Computed values

Compound & Symmetry & Method & Remark & Pugh's ratio B/G & Longitudinal speed of sound [km s⁻¹] & Shear sound velocity [km s⁻¹] & Mean sound velocity v$_m$ [km s⁻¹] & Debye temperature [K] & Minimum lattice thermal conductivity [W/m-K] \\
\hline
KPu$_2$F$_8$ & C2/m & DFT (r2SCAN) & metallic, and in good metals electrons carry most of the heat & 2.42 & 3.61 & 1.87 & 2.09 & 252 & 0.67 \\
Ti$_2$VAlC & P4/mmm & DFT (r2SCAN) & metallic, and in good metals electrons carry most of the heat & 1.53 & 8.36 & 4.94 & 5.47 & 677 & 1.8 \\
C$_{12}$H$_{14}$Cl$_2$N$_2$Sn & P2$_1$/c & r2SCAN+rVV10 & - & 1.84 & 4.03 & 2.26 & 2.52 & 339 & 0.97 \\
scheelite-type NaReO$_4$ & - & DFT (r2SCAN) & - & 2.02 & 3.13 & 1.71 & 1.91 & 237 & 0.64 \\
CaRuPdGe2 & I-4m2 & DFT (r2SCAN) & metallic, and in good metals electrons carry most of the heat & 1.81 & 5.14 & 2.90 & 3.22 & 365 & 0.88 \\
MnRhZn & Cm & DFT (r2SCAN) & metallic, and in good metals electrons carry most of the heat & 2.27 & 5.13 & 2.70 & 3.02 & 376 & 1.0 \\
Ca$_3$Ag$_2$Sn$_2$P$_4$ & P$\bar{3}$m1 & r2SCAN+rVV10 & metallic, and in good metals electrons carry most of the heat & 2.37 & 4.18 & 2.17 & 2.43 & 253 & 0.58 \\
Hf$_5$In$_2$Al & I4/mmm & DFT (r2SCAN) & metallic, and in good metals electrons carry most of the heat & 2.10 & 3.93 & 2.12 & 2.37 & 256 & 0.60 \\